DFT results

The (100) face of Ge2Ni2Tb in I4/mmm, No. 139 (film thickness 4.0 Å) was studied in CHGNet 0.3.0 (machine-learned potential), where its surface energy equals 0.9 J m-2. The (11-20) surface of Sr2PdGa3 in P-6m2 (6.5 Å film) was studied in DFT-r2SCAN (remark: doubtful), where its density of states N(E) averaged over approximately E$_{F}$ ± 0.2 eV equals 0.701 states/eV per atom. Within DFT (LDA), a (101) slab of Rh$_{2}$NiAl$_{3}$ intermetallic in P4/mmm (11.2 Å thin film) is found to have a density of states N(E) averaged over approximately E$_{F}$ ± 0.2 eV of 0.543 states/eV per atom. A (11$\bar{2}$0) slab of copper tin phosphide (Cu$_{2}$SnP$_{2}$) in P$\bar{3}$m1 (7.6 Å thin film) was studied in DFT-PBEsol, where its density of states N(E) averaged over approximately E$_{F}$ ± 0.2 eV equals 0.462 states/eV per atom. Within WC, vanadium substituting for Zr in zirconium tin sulfide (ZrSnS$_{4}$) in P2$_{1}$ (1 out of 4) is found to have a total magnetic moment per cell of 1 μB and a largest on-site spin moment of 0.964 μB. A (100) slab of SrPdNiAl$_{5}$ intermetallic in Imm2 (10.1 Å thin film) was studied in PET-OMat-S (machine-learned potential), where its surface energy equals 1.1 J m-2. P substituting for Sn in 1T-SnSe2 in P-3m1 (1 in 9) was studied in rVV10 (remark: doubtful), where its total magnetic moment per cell equals 0.459 μB and its largest on-site spin moment equals 0.055 μB. A neutral Br vacancy (site 2 of 2) in K2SrSnBr6 in R3 (30-atom cell, from the pure elements) was studied in DFT-PBEsol, where its defect formation energy equals 3.4 eV. Within mBEEF, magnesium cadmium zinc oxide (MgCdZn$_{4}$O$_{6}$) in Pm is found to have a calculated widest band gap in the vicinity of the Fermi level of 1.315 eV and a calculated HOMO-LUMO energy gap ΔE$_{HL}$ of 1.315 eV. Within SOGGA, a (110) slab of HfZr$_{2}$Zn$_{3}$ intermetallic in P4/mmm (4.6 Å thin film) (remark: doubtful: it includes the strain energy of another functional's geometry) is found to have a surface energy of 2.0 J m-2. Within r2SCAN+rVV10, the (101) surface of V5Mo4Rh in P4/mmm (11.9 Å film) is found to have a workfunction of 3.8 eV. Within HISS, a (110) slab of HNZr in F$\bar{4}$3m (8.8 Å thin film) is found to have a calculated E$_{g}$^dir of 2.785 eV.